Calculations on CaZrV2O8 (I-4m2, #119) with DFT (r2SCAN) yield a highest linear electro-optical (Pockels) coefficient of 4.94 pm/V, a maximum n³r of 43.3 pm/V and a max. EO figure of merit n³r/εr (εr parallel to the field) of 3.02 pm/V.
With DFT (r2SCAN), we obtain for Ca2ZnSi2O7 (P-421m) a highest linear electro-optical (Pockels) coefficient of 0.56 pm/V, a maximum n³r of 2.72 pm/V and a max. EO figure of merit n³r/εr (εr parallel to the field) of 0.23 pm/V.
Calculations on CaLaGa3OS6 (P2_1, #4) with DFT (r2SCAN) yield a highest linear electro-optical (Pockels) coefficient of 1.68 pm/V, a maximum n³r of 19.1 pm/V and a max. EO figure of merit n³r/εr (εr parallel to the field) of 1.76 pm/V.
With r2SCAN and r2SCAN+rVV10, we obtain for Mg2CdTe3 (Cc, #9) a highest linear electro-optical (Pockels) coefficient of 3.65 pm/V, a maximum n³r of 49.1 pm/V and a max. EO figure of merit n³r/εr (εr parallel to the field) of 6.03 pm/V.
Calculations on ZnBeS2 (Pmn21) with DFT (r2SCAN) yield a highest linear electro-optical (Pockels) coefficient of 0.92 pm/V, a maximum n³r of 11.1 pm/V and a max. EO figure of merit n³r/εr (εr parallel to the field) of 1.40 pm/V.
Calculations on ordered MgGe0.5Si0.5N2 (Pmn2_1, #31) with DFT (r2SCAN) yield a highest linear electro-optical (Pockels) coefficient of 0.95 pm/V, a maximum n³r of 8.86 pm/V and a max. EO figure of merit n³r/εr (εr parallel to the field) of 0.97 pm/V.
With r2SCAN and r2SCAN+rVV10, we obtain for Sn3GeS4 (Pm) a highest linear electro-optical (Pockels) coefficient of 2.81 pm/V, a maximum n³r of 123 pm/V and a max. EO figure of merit n³r/εr (εr parallel to the field) of 4.54 pm/V.
With DFT (r2SCAN), we obtain for keatite (silica) (P4_32_12, #96) a highest linear electro-optical (Pockels) coefficient of 0.15 pm/V, a maximum n³r of 0.51 pm/V and a max. EO figure of merit n³r/εr (εr parallel to the field) of 0.11 pm/V.
Calculations on sulvanite Cu3NbTe4 (P-43m, #215) with r2SCAN and r2SCAN+rVV10 yield a highest linear electro-optical (Pockels) coefficient of 1.43 pm/V, a maximum n³r of 41.1 pm/V, a max. EO figure of merit n³r/εr (εr parallel to the field) of 4.21 pm/V and a real part of the refractive index of 3.066.
With DFT (r2SCAN), we obtain for Zr3O3N2 (Cm, #8) a highest linear electro-optical (Pockels) coefficient of 3.66 pm/V, a maximum n³r of 47.0 pm/V and a max. EO figure of merit n³r/εr (εr parallel to the field) of 2.77 pm/V.
With DFT (r2SCAN), we obtain for Nb2Co2InSb (I-42d, #122) a highest linear electro-optical (Pockels) coefficient of 1.86 pm/V, a maximum n³r of 201 pm/V and a max. EO figure of merit n³r/εr (εr parallel to the field) of 5.71 pm/V.
With DFT (r2SCAN), we obtain for Zr2Ni2AlSb (I-42d, #122) a highest linear electro-optical (Pockels) coefficient of 4.29 pm/V, a maximum n³r of 388 pm/V and a max. EO figure of merit n³r/εr (εr parallel to the field) of 14.9 pm/V.
With DFT (r2SCAN), we obtain for Ag2GeTeO6 (R3) a highest linear electro-optical (Pockels) coefficient of 1.10 pm/V, a maximum n³r of 10.0 pm/V and a max. EO figure of merit n³r/εr (εr parallel to the field) of 1.05 pm/V.
Calculations on ZrW2O8 (Pmn21) with DFT (r2SCAN) yield a highest linear electro-optical (Pockels) coefficient of 3.10 pm/V, a maximum n³r of 18.4 pm/V and a max. EO figure of merit n³r/εr (εr parallel to the field) of 1.82 pm/V.
With DFT (r2SCAN), we obtain for trigonal bismuth phosphate a highest linear electro-optical (Pockels) coefficient of 7.13 pm/V, a maximum n³r of 42.7 pm/V and a max. EO figure of merit n³r/εr (εr parallel to the field) of 2.00 pm/V.
With DFT (r2SCAN), we obtain for YCuSc4S8 (R3m, #160) a highest linear electro-optical (Pockels) coefficient of 4.48 pm/V, a maximum n³r of 83.2 pm/V and a max. EO figure of merit n³r/εr (εr parallel to the field) of 6.00 pm/V.
With DFT (r2SCAN), we obtain for Lu2(CN2)3 (lutetium carbodiimide) (R32, #155) a highest linear electro-optical (Pockels) coefficient of 3.85 pm/V, a maximum n³r of 18.8 pm/V and a max. EO figure of merit n³r/εr (εr parallel to the field) of 3.71 pm/V.
With r2SCAN and r2SCAN+rVV10, we obtain for BaAu2SiSe4 (I222) a highest linear electro-optical (Pockels) coefficient of 6.55 pm/V, a maximum n³r of 106 pm/V and a max. EO figure of merit n³r/εr (εr parallel to the field) of 7.62 pm/V.
With r2SCAN and r2SCAN+rVV10, we obtain for CaSb2F12 (C2, #5) a highest linear electro-optical (Pockels) coefficient of 0.68 pm/V, a maximum n³r of 2.03 pm/V and a max. EO figure of merit n³r/εr (εr parallel to the field) of 0.48 pm/V.
Calculations on ordered Cd0.5Zn0.5Te (R3m, #160) with r2SCAN and r2SCAN+rVV10 yield a highest linear electro-optical (Pockels) coefficient of 5.97 pm/V, a maximum n³r of 130 pm/V and a max. EO figure of merit n³r/εr (εr parallel to the field) of 12.4 pm/V.
Calculations on TmCuS2 (Pnma) with DFT (r2SCAN) yield a highest linear electro-optical (Pockels) coefficient of 0.00 pm/V, a maximum n³r of 0.00 pm/V and a max. EO figure of merit n³r/εr (εr parallel to the field) of 0.00 pm/V.
Calculations on SrMg2Ga2N4 (Cm, #8) with DFT (r2SCAN) yield a highest linear electro-optical (Pockels) coefficient of 3.87 pm/V, a maximum n³r of 49.1 pm/V and a max. EO figure of merit n³r/εr (εr parallel to the field) of 3.32 pm/V.
With DFT (r2SCAN), we obtain for Mg(IO3)2 (magnesium iodate) (P2_1, #4) a highest linear electro-optical (Pockels) coefficient of 9.40 pm/V, a maximum n³r of 57.7 pm/V and a max. EO figure of merit n³r/εr (εr parallel to the field) of 9.31 pm/V.
Calculations on Ga5As2PS3 (Pmm2, #25) with DFT (r2SCAN) yield a highest linear electro-optical (Pockels) coefficient of 2.49 pm/V, a maximum n³r of 53.6 pm/V and a max. EO figure of merit n³r/εr (εr parallel to the field) of 4.69 pm/V.
With DFT (r2SCAN), we obtain for half-Heusler LiGaSi a highest linear electro-optical (Pockels) coefficient of 0.29 pm/V, a maximum n³r of 21.1 pm/V, a max. EO figure of merit n³r/εr (εr parallel to the field) of 1.06 pm/V and a real part of the refractive index of 4.167.
With r2SCAN and r2SCAN+rVV10, we obtain for Cs2Ag2ZrTe4 (C222, #21) a highest linear electro-optical (Pockels) coefficient of 0.95 pm/V, a maximum n³r of 12.9 pm/V and a max. EO figure of merit n³r/εr (εr parallel to the field) of 1.57 pm/V.
With DFT (r2SCAN), we obtain for YCuSeS (P3m1) a highest linear electro-optical (Pockels) coefficient of 3.40 pm/V, a maximum n³r of 74.9 pm/V and a max. EO figure of merit n³r/εr (εr parallel to the field) of 7.11 pm/V.
With DFT (r2SCAN), we obtain for Zn2AlO2N (Cmc2_1, #36) a highest linear electro-optical (Pockels) coefficient of 1.64 pm/V, a maximum n³r of 14.0 pm/V and a max. EO figure of merit n³r/εr (εr parallel to the field) of 1.38 pm/V.
With r2SCAN and r2SCAN+rVV10, we obtain for MgAl2Te4 (I-42m) a highest linear electro-optical (Pockels) coefficient of 2.02 pm/V, a maximum n³r of 32.8 pm/V and a max. EO figure of merit n³r/εr (εr parallel to the field) of 3.89 pm/V.
With DFT (r2SCAN), we obtain for ZnBe3Te4 (P-43m) a highest linear electro-optical (Pockels) coefficient of 0.87 pm/V, a maximum n³r of 16.5 pm/V, a max. EO figure of merit n³r/εr (εr parallel to the field) of 1.87 pm/V and a real part of the refractive index of 2.668.
With DFT (r2SCAN), we obtain for Sr2TaN3 (Cmc2_1, #36) a highest linear electro-optical (Pockels) coefficient of 3.05 pm/V, a maximum n³r of 33.2 pm/V and a max. EO figure of merit n³r/εr (εr parallel to the field) of 2.58 pm/V.
Calculations on LuY3O6 (C2, #5) with DFT (r2SCAN) yield a highest linear electro-optical (Pockels) coefficient of 0.21 pm/V, a maximum n³r of 1.53 pm/V and a max. EO figure of merit n³r/εr (εr parallel to the field) of 0.12 pm/V.